First-principles data

Within r²SCAN+U, CoLaPbSbO6 (space group #7) is found to have an average atomic basin volume of lead from Bader analysis of 19.0 Å3, an average atomic basin volume of lanthanum from Bader analysis of 18.0 Å3, an average atomic basin volume of cobalt from Bader analysis of 9.0 Å3, an average atomic basin volume of antimony from Bader analysis of 8.7 Å3 and an average atomic basin volume of oxygen from Bader analysis of 12.5 Å3.
Within r²SCAN+U, CuAg3Li3F8 (space group #12) is found to have an average atomic basin volume of lithium from Bader analysis of 2.9 Å3, an average atomic basin volume of silver from Bader analysis of 17.8 Å3, an average atomic basin volume of copper from Bader analysis of 8.4 Å3 and an average atomic basin volume of fluorine from Bader analysis of 13.1 Å3.
Within r²SCAN, GaPt9Cr2 (space group #123) is found to have an average atomic basin volume of chromium from Bader analysis of 9.4 Å3, an average atomic basin volume of platinum from Bader analysis of 16.6 Å3 and an average atomic basin volume of gallium from Bader analysis of 10.3 Å3.
MnCu2NaCl6 (space group #15) was studied in r²SCAN+U, where its average atomic basin volume of sodium from Bader analysis equals 8.9 Å3, its average atomic basin volume of copper from Bader analysis equals 13.9 Å3, its average atomic basin volume of manganese from Bader analysis equals 11.3 Å3 and its average atomic basin volume of chlorine from Bader analysis equals 29.1 Å3.
Within r²SCAN+U, Cu3Na5HAs4O16 (space group #2) is found to have an average atomic basin volume of sodium from Bader analysis of 8.5 Å3, an average atomic basin volume of copper from Bader analysis of 10.5 Å3, an average atomic basin volume of hydrogen from Bader analysis of 1.2 Å3, an average atomic basin volume of arsenic from Bader analysis of 7.7 Å3 and an average atomic basin volume of oxygen from Bader analysis of 15.8 Å3.
Within r²SCAN+rVV10, Rb2MnTe2 (space group Ibam) is found to have an average atomic basin volume of rubidium from Bader analysis of 31.3 Å3, an average atomic basin volume of manganese from Bader analysis of 15.9 Å3 and an average atomic basin volume of tellurium from Bader analysis of 57.0 Å3.
Within r²SCAN, In4IrCa (space group #63) is found to have an average atomic basin volume of calcium from Bader analysis of 15.0 Å3, an average atomic basin volume of iridium from Bader analysis of 26.1 Å3 and an average atomic basin volume of indium from Bader analysis of 24.8 Å3.
Hg2Cr2O8·H2O (space group C2/c) was studied in r²SCAN+rVV10, where its average atomic basin volume of mercury from Bader analysis equals 18.3 Å3, its average atomic basin volume of chromium from Bader analysis equals 7.2 Å3, its average atomic basin volume of oxygen from Bader analysis equals 14.8 Å3 and its average atomic basin volume of hydrogen from Bader analysis equals 2.1 Å3.
Within r²SCAN+rVV10, C10H13N5O4 (space group #4) is found to have an average atomic basin volume of carbon from Bader analysis of 6.9 Å3, an average atomic basin volume of hydrogen from Bader analysis of 4.7 Å3, an average atomic basin volume of oxygen from Bader analysis of 15.6 Å3 and an average atomic basin volume of nitrogen from Bader analysis of 15.4 Å3.
Within r²SCAN, fassinaite (Pb2CO6S2) is found to have an average atomic basin volume of lead from Bader analysis of 21.6 Å3, an average atomic basin volume of carbon from Bader analysis of 3.0 Å3, an average atomic basin volume of sulfur from Bader analysis of 16.7 Å3 and an average atomic basin volume of oxygen from Bader analysis of 14.3 Å3.
Sr(NH2)2 (space group P21/c) was studied in r²SCAN, where its average atomic basin volume of strontium from Bader analysis equals 18.3 Å3, its average atomic basin volume of nitrogen from Bader analysis equals 20.0 Å3 and its average atomic basin volume of hydrogen from Bader analysis equals 5.6 Å3.
HfCdNa2O4 (space group #10) was studied in r²SCAN, where its average atomic basin volume of sodium from Bader analysis equals 8.1 Å3, its average atomic basin volume of cadmium from Bader analysis equals 14.5 Å3, its average atomic basin volume of hafnium from Bader analysis equals 10.1 Å3 and its average atomic basin volume of oxygen from Bader analysis equals 15.0 Å3.